DFT results

r2SCAN predicts that Hg2SiTe4 in I-4, #82 has a volume of 33.0 Å³/atom.